Mn2VF6 (P4_2/m) by r²SCAN+U -> computed minimum direct band gap 2.03 eV
V6AlP (F4_132) by PBE -> computed band gap 0.00 eV
BaPa2O6 (P-31m) by r2SCAN -> atomic volume 18.6 Å³/atom
AgSe2Br6 (P-1) by r²SCAN+rVV10 -> maximum atomic magnetic moment μ_max 0.17 μB, μ0M 0.00 T, ferromagnetic stabilization energy relative to the lowest competing magnetic order -16 meV per magnetic atom
BaCdZnP2 (P3m1) by r²SCAN+rVV10 -> net spin moment 0.00 μ_B/atom
CsAgI3 (I4/mmm) by r²SCAN+rVV10 -> crystallographic density Dx 5.29 g/cm^3, E_compound − E_competing phases 0 meV per atom, crystal binding energy relative to isolated atoms 2.52 eV atom⁻¹, density of states at the Fermi level 0.21 per eV per atom
Ni4CuAs2 (Pnnm), NM calculation by r2SCAN -> enthalpy of formation -0.10 eV atom⁻¹
Te2Br (Cmmm) by rev-vdW-DF2 -> crystallographic density Dx 4.52 g/cm^3, density of states at the Fermi level 0.313 per eV per atom [experiment: Te2Br (Pnma): density 5.61 g/cm³ (single crystal, observed density, direct density measurement)]
cobalt diphosphide (Pnnm), NM calculation by PBE -> bulk modulus B 163 GPa
RbCoI3 (Pm-3m) by r²SCAN+rVV10 -> crystallographic density Dx 5.01 g/cm^3, E_compound − E_competing phases 132 meV per atom, crystal binding energy relative to isolated atoms 2.76 eV atom⁻¹
SrPtAl2As (I4mm) by r2SCAN -> atomic volume 20.5 Å³/atom
Hg2NBr (P63/mmc) by r²SCAN+D4 -> computed band gap 0.67 eV